At the r2SCAN on HSE06 geometries level, P on In's site next to P on In's site in zinc-blende InP [F-43m] (charge +1, spin 1/2, about C1 symmetry, nucleus: P with 4 In at 2.56 to 2.59 Å, 4.21 Å from the atom with the most spin) (remark: this charge is never the stable one) shows a net spin on the atom (in its Voronoi cell) of 0.031 electrons.

At the PBEsol level, the band of the symmetric Mo-F stretch of F bonded to Mo (mixed with the motion of the slab's own bonds; one mode per cell) at the reacting site after the step N-H* + MoF6 → N-MoF5* + HF on β-Si<sub>3</sub>N<sub>4</sub>(0001) with 6.0 NH<sub>2</sub>/nm² and 6.0 NH/nm² (1.5 nm² cell) (remark: not checked against measurements; other bonds also changed, which the equation doesn't show; the product may have lower forms; less sure, as it couples to atoms that were held) shows an infrared intensity (per cell, field normal to the surface) of 5.0 km/mol.

According to r2SCAN+rVV10, potassium- and Ta-codoped perovskite CaTiO<sub>3</sub> (4 K for Ca, 4 Ta for Ti, 8 f.u.) (one quasi-random cell, stress-free, space group P1, pseudocubic axes a ≤ b ≤ c) (remark: not checked against measurements) has a lattice constant a of 3.903 Å, a lattice constant b of 3.909 Å, a lattice constant c of 3.913 Å and a volume per formula unit of 59.70 Å³.

At the HSE06 level, the Al<sub>Zn</sub>–Cu<sub>Zn</sub> complex in OZn (charge +1, spin 1/2, about Cs symmetry, nucleus: Al with 4 O at 1.77 to 1.79 Å, part of the defect, 3.28 Å from the atom with the most spin) (remark: the isotropic part lacks core polarization) shows a principal ²⁷Al hyperfine value (smallest in size) of -0.78 MHz, a principal ²⁷Al hyperfine value (middle in size) of -0.84 MHz and a principal ²⁷Al hyperfine value (largest in size) of 0.86 MHz.